{"formula": "intermetallic OsRh₃", "sg": "No. 123", "xc": "PBE", "density [g/cm³]": 14.69, "energy above competing phases [meV/atom]": 24, "cohesive energy [eV/atom]": 6.37, "states at Fermi level [per eV per atom]": 1.27}
{"formula": "intermetallic U₂Pt₂In", "sg": "No. 127", "xc": "r²SCAN", "density [g/cm³]": 14.41, "energy above competing phases [meV/atom]": -19, "cohesive energy [eV/atom]": 5.74, "states at Fermi level [per eV per atom]": 1.02}
{"formula": "intermetallic ScCuSn", "sg": "No. 216", "xc": "B3LYP", "density [g/cm³]": 6.10}
{"formula": "barium aluminum silicide BaAlSi", "sg": "No. 187", "xc": "r²SCAN", "density [g/cm³]": 3.82, "energy above competing phases [meV/atom]": -30, "cohesive energy [eV/atom]": 3.90, "states at Fermi level [per eV per atom]": 0.46}
{"formula": "lead platinum sulfide PbPtS₂", "sg": "No. 90", "xc": "r²SCAN", "density [g/cm³]": 8.68, "cohesive energy [eV/atom]": 4.10, "states at Fermi level [per eV per atom]": 0.027}
{"formula": "intermetallic RhAuZn₂", "sg": "No. 139", "xc": "r²SCAN", "density [g/cm³]": 12.53, "energy above competing phases [meV/atom]": 57, "cohesive energy [eV/atom]": 3.30, "states at Fermi level [per eV per atom]": 0.35}
{"formula": "strontium magnesium copper phosphide Sr₂Mg₂CuP₃", "sg": "No. 194", "xc": "r2SCAN+rVV10", "density [g/cm³]": 3.59, "energy above competing phases [meV/atom]": 11, "cohesive energy [eV/atom]": 3.86}
{"formula": "cesium zinc sulfide Cs₂Zn₃S₄", "sg": "No. 72", "xc": "r²SCAN", "density [g/cm³]": 4.23, "energy above competing phases [meV/atom]": -35, "cohesive energy [eV/atom]": 3.13, "experimental value": "density 4.22 g/cm³ (Cs2Mn3S4 type, directly measured density)"}
{"formula": "thorium osmium silicide ThOsSi", "sg": "No. 129", "xc": "PBE", "density [g/cm³]": 12.00, "energy above competing phases [meV/atom]": -1, "cohesive energy [eV/atom]": 7.09, "states at Fermi level [per eV per atom]": 0.67}
{"formula": "barium niobium oxide Ba₅Nb₂O₁₀", "sg": "No. 6", "xc": "r²SCAN", "density [g/cm³]": 5.86, "cohesive energy [eV/atom]": 6.08}
{"formula": "P2O5", "sg": "Fdd2", "xc": "r²SCAN", "density [g/cm³]": 2.66, "energy above competing phases [meV/atom]": 7, "cohesive energy [eV/atom]": 5.11, "experimental value": "density 2.7 g/cm³ (orthorhombic); P4O10 (amorphous): cohesive energy 1626.8 kcal/mol (atomization enthalpy at 298 K, thermochemical enthalpies)"}
{"formula": "Sb₂Te₅O₁₆F₈", "sg": "No. 2", "xc": "r2SCAN+rVV10", "density [g/cm³]": 5.78, "energy above competing phases [meV/atom]": 25, "cohesive energy [eV/atom]": 3.74}
{"formula": "Ti₃Ge₃Sb₂S", "sg": "No. 129", "xc": "r²SCAN", "density [g/cm³]": 6.60, "energy above competing phases [meV/atom]": 59, "cohesive energy [eV/atom]": 4.35, "states at Fermi level [per eV per atom]": 0.30}
{"formula": "pyrochlore cadmium pyrotantalate", "xc": "r2SCAN+rVV10", "density [g/cm³]": 8.35, "energy above competing phases [meV/atom]": -22, "cohesive energy [eV/atom]": 6.11}
{"formula": "monoclinic potassium hexafluoroyttrate", "xc": "r²SCAN", "density [g/cm³]": 2.88, "energy above competing phases [meV/atom]": 22, "cohesive energy [eV/atom]": 4.77}
{"formula": "Zr₃ICl₂", "sg": "No. 12", "xc": "vdW-DF-cx", "density [g/cm³]": 5.24, "states at Fermi level [per eV per atom]": 0.23}